Simulation summary

Q: What does transition-state theory on optB88-vdW//r2SCAN+rVV10 give for the reaction C5H13O2Si* + H2O → C5H14O2Si + OH* at a full inhibitor layer of trimethoxy(propyl)silane (bound by Si(nPr)(OMe)3 → SiC5H13O2* + CH2O* + ½ H2; 2.0 per nm²) on bare W(110) (1.48 nm² cell, gas at 10 Pa) (remark: r2SCAN+rVV10 missed its lab check on layers' densities and losses; a higher saddle may lie on the way; the reference surface relaxed to a lower form)?
A: The Arrhenius activation energy for reaction from the adsorbed state (250 °C) is 0.19 eV, the log10 of the rate constant from the adsorbed state in s⁻¹ at 250 °C is 11.5 and the log10 of the reaction probability at 250 °C is -3.5.

Q: What does transition-state theory on rev-vdW-DF2//r2SCAN+rVV10 give for the reaction NH2* + BuSH → SBu* + NH3 (BuSH = butanethiol) on α-cristobalite SiO2(101) with 4.9 NH2 per nm² (1.63 nm² cell, gas at 10 Pa) (remark: this method missed its lab check on sticking probabilities; a higher saddle may lie on the way; the slab has a lower form; the surface is metastable, as it has a lower form)?
A: The Arrhenius activation energy for reaction from the adsorbed state (250 °C) is 0.99 eV, the log10 of the rate constant from the adsorbed state in s⁻¹ at 250 °C is 1.2, the common logarithm of the rate coefficient for the reverse process (per second) at 250 °C is 11.7 and the log10 of the reaction probability at 250 °C is -11.3.

Q: What does transition-state theory on rev-vdW-DF2//r2SCAN+rVV10 give for the reaction Ge2H6 → Ge2H5* + H* (with the H going to the surface's N, opening one of the surface's Si-N bonds) on amorphous Si3N4, surface groups: 4.3 NH2/nm² + 4.3 NH/nm² (supercell area 1.16 nm², p_gas = 10 Pa) (remark: this method missed its lab check on sticking probabilities; its edge-sharing tetrahedra may be unusually reactive; one patch of a glass that a learned potential made; the slab has a lower form; with estimated vibrations)?
A: The Arrhenius activation energy for reaction from the adsorbed state (250 °C) is 0.64 eV, the log10 of the rate constant from the adsorbed state in s⁻¹ at 250 °C is 6.7, the common logarithm of the rate coefficient for the reverse process (per second) at 250 °C is 9.8 and the log10(r_fwd / s⁻¹) per site at 250 °C, reverse reaction neglected is -2.1.

Q: What does transition-state theory on r2SCAN+rVV10 give for the reaction MoF6 → MoF6* (between the inhibitors) at a full inhibitor layer of butanethiol (bound by BuSH → C4H9S* + ½ H2; 5.6 per nm²), less one molecule per cell, on bare TiN(100) (1.78 nm² cell, gas at 10 Pa) (remark: not checked against measurements; from a constrained structure, not a true saddle; the adsorbed precursor is ionized, so this holds only at about one per cell; the inhibitors move aside, over an unknown barrier; the reference layer relaxed to a lower form; the top may be a constrained point on the way into the layer; with estimated vibrations)?
A: The Arrhenius activation energy for reaction from the adsorbed state (400 °C) is 0.19 eV, the log10 of the prefactor of the reaction from the adsorbed state in s⁻¹ at 400 °C is 12.2 and the log10 of the rate constant from the adsorbed state in s⁻¹ at 400 °C is 10.7.

Task: estimate the transition-state theory on rev-vdW-DF2//r2SCAN+rVV10 result for the reaction O-H* + Ru(EtCp)2 → O-Ru(EtCp)* + EtCpH (Ru(EtCp)2 = bis(ethylcyclopentadienyl)ruthenium) on amorphous Ta2O5 with 4.7 OH per nm² (1.27 nm² cell, gas at 10 Pa) (remark: this method missed its lab check on sticking probabilities; one patch of a glass that a learned potential made; the slab has a lower form).
Answer: Arrhenius activation energy for reaction from the adsorbed state (250 °C) 1.44 eV, log10 of the rate constant from the adsorbed state in s⁻¹ at 250 °C -2.3, common logarithm of the rate coefficient for the reverse process (per second) at 250 °C 11.2 and log10 of the reaction probability at 250 °C -9.8

Q: What does transition-state theory on rev-vdW-DF2//r2SCAN+rVV10 give for the reaction Ru(tmm)(CO)3 → Ru(tmm)(CO)2* + CO* (Ru(tmm)(CO)3 = tricarbonyl(trimethylenemethane)ruthenium) at a full inhibitor layer of iodoethane (bound by EtI → C2H4* + I* + ½ H2; 2.5 per nm²) on bare Ru(0001) (1.57 nm² cell, gas at 10 Pa) (remark: not checked against measurements; from a constrained structure, not a true saddle; the inhibitors move aside, over an unknown barrier; the top may be a constrained point on the way into the layer; with estimated vibrations)?
A: The Arrhenius activation energy for reaction from the adsorbed state (250 °C) is 1.18 eV, the log10 of the rate constant from the adsorbed state in s⁻¹ at 250 °C is 1.4, the common logarithm of the rate coefficient for the reverse process (per second) at 250 °C is -3.3 and the log10 of the reaction probability at 250 °C is -12.0.

Q: What does transition-state theory on rev-vdW-DF2//r2SCAN+rVV10 give for the reaction O-H* + Ru(EtCp)2 → O-Ru(EtCp)* + EtCpH (Ru(EtCp)2 = bis(ethylcyclopentadienyl)ruthenium) at a full inhibitor layer of aniline (bound by aniline + OH* → C6H6N* + H2O; 2.3 per nm²), less one molecule per cell, on hydroxylated m-ZrO2(-111) slab carrying 4.5 bridging OH per nm² (supercell area 1.33 nm², p_gas = 10 Pa) (remark: not checked against measurements; an unconfirmed saddle; with estimated vibrations)?
A: The Arrhenius activation energy for reaction from the adsorbed state (250 °C) is 2.22 eV, the log10 of the rate constant from the adsorbed state in s⁻¹ at 250 °C is -8.9, the common logarithm of the rate coefficient for the reverse process (per second) at 250 °C is 8.4 and the log10 of the reaction probability at 250 °C is -18.2.

Task: estimate the transition-state theory on ωB97M-V//r2SCAN+rVV10 result for the reaction O-H* + MoO2Cl2 → O-MoO2Cl* + HCl at a full inhibitor layer of iodoethane (bound by EtI + H* → C2H5* + HI; 4.5 per nm²), less one molecule per cell, on amorphous Al2O3 with 7.2 OH/nm² (supercell area 1.11 nm², p_gas = 10 Pa) (remark: not checked against measurements; one patch of a glass that a learned potential made; the slab has a lower form; with estimated vibrations).
Answer: Arrhenius activation energy for reaction from the adsorbed state (400 °C) 0.82 eV, log10 of the rate constant from the adsorbed state in s⁻¹ at 400 °C 6.9, common logarithm of the rate coefficient for the reverse process (per second) at 400 °C 9.1 and log10 of the reaction probability at 400 °C -1.8